First-principles data

gas-phase reaction Al(Me-amd)I2 → Al(CH3)I2 + CH3NCNCH3, Me-amd: N,N'-dimethylacetamidinate / rev-vdW-DF2//PBE0-D3(BJ) (remark: the same calculation in ωB97M-V missed its lab check on main-group barriers; the saddle lies below the separated products; a bond opens before this saddle, over an unknown barrier) / single-step activation enthalpy at 298 K 229.5 kJ/mol
Ag (Fm-3m), interstitial H, under 1 bar of H2, if no compound forms / PBEsol on rescaled r2SCAN geometries / log10 of the hydrogen solubility (atoms per host atom) at 100 °C -7.5 / log10 of the hydrogen solubility (atoms per host atom) at 400 °C -5.4 / log10 of the hydrogen solubility (atoms per host atom) at 800 °C -4.3
(110) face of bare molybdenum, ordered monolayer of the phosphonic acid C8H19O3P (R-PO(OH)2 → RPO3H* + ½ H2, R = octyl) / rev-vdW-DF2 (remark: not checked against measurements; a small difference, which magnifies errors) / reaction energy ΔEr per molecule inserted into the monolayer (from 3.58 to 4.09 molecules/nm², negative if downhill) -3.8 eV / reaction energy ΔEr per molecule inserted into the monolayer (from 4.09 to 4.77 molecules/nm², negative if downhill) -4.0 eV
bare C54-TiSi2(001) slab, reaction Hf(NMe2)4 → Hf(NMe2)3* + NMe2* (Hf(NMe2)4 = tetrakis(dimethylamido)hafnium) at a full inhibitor layer of trimethoxy(propyl)silane (bound by Si(nPr)(OMe)3 → SiC5H13O2* + CH3O*; 1.3 per nm²), less one molecule per cell,, 1.57 nm² cell, gas at 10 Pa / transition-state theory on optB88-vdW//r2SCAN+rVV10 (remark: not checked against measurements; the slab has a lower form; with estimated vibrations) / Arrhenius activation energy for reaction from the adsorbed state (250 °C) 0.70 eV / log10[k(250 °C)/s⁻¹] for the adsorbed precursor state reacting 6.4 / log10 kr (reverse reaction, kr in s⁻¹) at 250 °C 7.7 / log₁₀ of the forward reaction rate per surface site (s⁻¹) at 250 °C, back reaction ignored 4.1
single Ir adatom at a densely packed step edge of W(110) / transition-state theory on r2SCAN+rVV10 (remark: this method missed its lab check on barriers; the slab's magnetism may be an artefact) / k_hop,down per path (T = 25 °C) 2.5e-10 s⁻¹ / k_hop,down per path (T = 100 °C) 5.6e-06 s⁻¹ / k_hop,down per path (T = 250 °C) 0.51 s⁻¹ / k_hop,down per path (T = 400 °C) 280 s⁻¹
gas-phase dissociative ionization e⁻ + Si(OH)(OtBu)3 → Si(OH)(OtBu)2⁺ + OtBu + 2 e⁻ / ωB97M-V//ωB97X-D3(BJ) (remark: not checked against measurements) / 0 K thermochemical threshold energy 11.12 eV
the aqueous cleavage of the Si-N bond of Si(NH2)-NH at a corner of the cage Si4(NH)6, whose other corners bear H (a cluster model of silicon nitride) by water (helped by H3PO4), 3 further explicit waters, etchant at 1 mol/L, associative path / PBE0-D3(BJ)/SMD//B3LYP-D4 (remark: this method missed its lab check) / free energy of the pre-reaction complex with respect to the isolated reactants at 25 °C -18.6 kJ/mol / ΔG of TS1 for Si-O bond formation at 25 °C with respect to the separate reactants 1.6 kJ/mol / ΔG(INT) vs. separated reactants (adduct, 25 °C) -13.4 kJ/mol / ΔG(separated reactants → TS2) for Si–N bond cleavage with transfer of hydrogen at 25 °C -9.3 kJ/mol / ΔGPC relative to isolated reactants (T = 25 °C) -112.2 kJ/mol
SiBr3I* → SiBr3* + I* on the Si-terminated TaSi2(10-12) surface / RPBE//rev-vdW-DF2 (remark: the reactant is unbound in this method, so this means little) / forward barrier Ea,fwd, referenced to the adsorbed reactant 0.29 eV
monoclinic (P21/c) Hf0.5Zr0.5O2 with Fe on 18.8% of the cation sites and compensating vacancies on 4.69% of the O sites, stress-free, one quasi-random Hf13Zr13Fe6O61 cell / DFT (LDA) (remark: not checked against measurements; an electronic state is unsure) / energy above the polar orthorhombic phase (Pca2_1) -53.7 meV per formula unit
second transition state in the aqueous cleavage of the Si-O bond of Si(CH3)(OH)2-OSiH3 (a cluster model of a low-k organosilicate) by H2F3⁻, 3 further explicit waters, etchant at 1 mol/L, associative path; at this point: H transfer / ωB97M-V/SMD//B3LYP-D4 / Wiberg bond index of the Si–O bond to the leaving group 0.69 / IAO net charge q(Si) of the central atom 1.81 e / q_IAO(leaving O) -1.02 e
wurtzite GaN doped with 33.3% Sc on the cation sites, stress-free, one quasi-random Ga32Sc16N48 cell, single domain / DFT-PBEsol (remark: not checked against measurements) / stiffness matrix element C11 273 GPa / stiffness matrix element C12 137 GPa / stiffness matrix element C13 120 GPa / stiffness matrix element C33 222 GPa / stiffness matrix element C44 73 GPa
amorphous In-Ga-Zn oxide (In:Ga:Zn = 3:1:1), O atom (neighbours Ga at 1.84 Å (which has 3 O), Ga at 2.02 Å (5 O), In at 2.05 Å (5 O); 2.91 Å from the defect) at an O vacancy holding one H (charge -1; as H on metal; the missing O was bonded to 2 In and 1 Ga; nearest metals Ga at 1.9 Å, In at 2.2 Å, In at 2.5 Å, In at 3.5 Å and In at 3.7 Å) / LAK ΔSCF on r2SCAN geometries (remark: not checked against measurements; a learned potential made the glass; it may ionize in a larger cell; metals trap two of the electrons, and in HSE06 such forms are almost never as stable as charge +1; without the cell's charged background, about 0.2 eV higher per unit of positive charge) / O 1s core-level binding energy shift relative to the O average in the defect-free film -0.28 eV
rutile TiO2, (110) film strained 25% of the way to the lattice of SnO2, space group Ima2, the ideal rutile cell's axes a ≤ b, single domain at 0 K and fixed strain / DFT-PBEsol (remark: the same calculation in r2SCAN+rVV10 missed its lab check; functionals disagree on whether it's polar; the cell is polar, so this may be a frozen ferroelectric's response; undoped rutile TiO2 comes out much too soft) / avg. static dielectric constant κ 368 / out-of-plane ε(0) 123 / static dielectric constant along a 184 / static dielectric tensor component εbb 184 / zero-frequency relative permittivity for E ∥ c 740
TS for inward diffusion of O at Al-terminated RuAl(100), 1.4 O atoms/nm², between its most stable site on the surface and that up to 2.15 Å deep / rev-vdW-DF2 / maximum host-atom displacement Δr_max 1.44 Å / elastic energy of the host crystal 2.53 eV
Sc-doped rutile TiO2 with 2 Sc replacing Ti and 1 O vacancy per 8 formula units, lowest arrangement found, (110) film clamped to the lattice of SnO2, space group Cm, the ideal rutile cell's axes a ≤ b / DFT (LDA) (remark: the same calculation in r2SCAN+rVV10 missed its lab check; for one orientation of the dopants; r2SCAN+rVV10 missed a lab check of how strain shifts anatase's soft mode; undoped rutile TiO2 comes out much too soft) / wavenumber of the soft transverse optical phonon polarised along a 124 cm^-1 / soft-mode frequency (E ∥ b) 148 cm^-1 / polar soft-mode frequency ωSM along c 91 cm^-1 / relative weight of the soft mode in the phonon part of the permittivity (E ∥ a) 0.16 / Δε_soft/ε_ion along b 0.21 / relative contribution of the soft mode to the lattice dielectric constant along c 0.23
vacuum-separated Hf0.5Zr0.5O2 (101) slab containing 5 cation planes and constructed from the nonpolar orthorhombic structure (space group Pbcn), indexed on a 4.9 × 5.7 × 5.2 Å cell, Hf and Zr in alternate planes, bare / LDA on r2SCAN+rVV10 geometries (remark: not checked against measurements; it may have no barrier to the lower form; only metastable) / specific surface energy (mean of both faces) 1.75 J/m^2 / relative energy with the bulk monoclinic (P21/c) phase set to zero 1088.8 meV per cation / abs(E_vac(top face) − E_vac(bottom face)) 0.34 eV